barium sulfate (BaSO4) in I4_1/amd, (114) slab by DFT (r2SCAN) (remark: perhaps lowered by a distortion) -> surface energy 0.5 J/m^2
IrPt8Zn2Al(113) slab in P4/mmm by DFT (r2SCAN) -> vacuum work function 5.2 eV
CoSc2O4 in Fd-3m, gap: HSE06, wavelength: 589, thickness: 500 by r2SCAN+U with independent particles and HSE06's gap, where absorption reaches 1 per μm -> E(α = 1 μm⁻¹) 4.95 eV
Dy4O5S in P2/m by DFT (r2SCAN) (remark: no self-trapped carrier was found) -> E_ST (hole) 0.00 eV
Nb16InPbSi6C8 in P-6 by DFT (r2SCAN) -> ΔH_f -0.5 eV atom⁻¹
Rb2CdBr2F2 in I4/mmm by r2SCAN+rVV10 -> incompressibility 30 GPa
zinc orthoborate (Zn3(BO3)2) in R3c by DFT (r2SCAN) -> volumetric mass density 4.53 g cm⁻³, energy above the convex hull of competing phases 36 meV per atom, cohesive energy 5.14 eV atom⁻¹
LiCu2PS4 in Pmn2_1 by DFT (r2SCAN) -> net magnetic moment μ 0.0 Bohr magnetons per atom